First-principles data

Formula & Space group & Functional & ΔH$_f$ [eV/atom] \\
\hline
Cs$_2$CdSn$_3$Se$_8$ & P2$_1$2$_1$2$_1$ & r2SCAN0 & -0.85 \\